Within r²SCAN+rVV10, Cu2BeSnTe4 (I-4) is found to have a nearest neighbours (Be–Te) of 2.46 Å, a nearest neighbours (Cu–Te) of 2.56 Å and a nearest neighbours (Sn–Te) of 2.78 Å.

C13H10BrN3 (P21) was studied in r²SCAN+rVV10, where its distance to the next valence band equals 0.00 eV.

TiMgRbBr₆ (C2/c) was studied in r²SCAN+U+rVV10, where its electron mass (at 2° from the normal to the bc plane) equals 4.8 m_e and its electron mass (at 2° from c) equals 46 m_e.

Within HSE, Ti₃ScS₆ (P1̄) is found to have a calculated band gap of 0.95 eV.

Sr₅BaO₆ (C2/m) was studied in r²SCAN, where its elastic constant (C11) equals 160 GPa, its elastic constant (C12) equals 52.9 GPa, its elastic constant (C13) equals 55.9 GPa, its elastic constant (C22) equals 160 GPa, its elastic constant (C23) equals 55.5 GPa and its elastic constant (C33) equals 157 GPa.

Within r²SCAN+rVV10, VPdTe₆ (P1̄) is found to have a quadrupole coupling size (V) of 2.92 MHz and a highest NQR line (V) of 0.560 MHz.

InCu₂La (Fm3̄m) was studied in r²SCAN, where its plasma frequency equals 4.13 eV, its rms Fermi velocity equals 6.11 ×10⁵ m/s and its resistivity times mean free path equals 18.3 ×10⁻¹⁶ Ω m².

TlNaF₄ (P4/mmm) was studied in r²SCAN, where its calculated least direct gap with spin-orbit coupling equals 2.79 eV.

Within r²SCAN+rVV10, PuKTe₄ (P4/nbm) is found to have a nearest neighbours (Te–Te) of 2.79 Å, a nearest neighbours (Pu–Te) of 3.25 Å and a nearest neighbours (K–Te) of 3.61 Å.

UMg₂K₃Se₆ (C2/m) was studied in HSE, where its calculated band gap equals 2.24 eV.

Within r²SCAN, Mg₂CaSi₂ (I4/mmm) is found to have an energy of formation of -0.34 eV per atom.

MnTl₃Cl₅ (I4/mcm) was studied in r²SCAN+U+rVV10, where its energy above hull equals 27 meV/atom, its density equals 5.63 g/cm³ and its formation energy with spin-orbit coupling equals -1.249 eV/atom.